Calculated properties

1. monoclinic HfO2(-111), initially bare, with O replaced by 2 F at 10.7 per nm², recoil ejection of HfF5 from the surface, kick along the outward normal to the group HfF5 as a whole with ligands that it shared with its neighbours, which has 2 Hf-F and 3 F-Hf bonds to the surface and whose Hf lies 1.89 Å below the highest atom, 1.31 nm² cell at 0 K, one trajectory after a recoil of 8.789 eV, the departing fragment being the kicked atoms with any ligands that hung on them, less any that have broken away: r2SCAN molecular dynamics (remark: may be off, as the trajectory didn't conserve energy well) peak retarding force on the leaving fragment 5.29 eV/Å, rise of the departing fragment at the peak restoring force 0.61 Å
2. initially bare Si(100), with buckled dimers (p(2×2)), then modified (added Cl: 10.2 per nm²), recoil ejection of Si from the surface, kick along the outward normal to the Si atom and not to its ligands, which has 1 Si-Si and 3 Si-Cl bonds to the surface or its ligands and lies 1.03 Å below the highest atom, 1.18 nm² cell at 0 K, one trajectory after a recoil of 4.316 eV, the departing fragment being the kicked atoms with any ligands that hung on them, less any that have broken away: r2SCAN molecular dynamics peak retarding force on the leaving fragment 1.13 eV/Å, rise of the departing fragment at the peak restoring force 0.09 Å
3. Si–H-terminated α-cristobalite SiO2(101) (4.9 Si–H nm⁻²), recoil ejection of Si from the surface, kick along the outward normal to the Si atom, which has 4 Si-O bonds to the surface and lies 2.36 Å below the highest atom, 1.63 nm² cell at 0 K, one trajectory after a recoil of 30.41 eV, the departing fragment being the kicked atoms with any ligands that hung on them, less any that have broken away: r2SCAN molecular dynamics peak retarding force on the leaving fragment 13.36 eV/Å, rise of the departing fragment at the peak restoring force 0.54 Å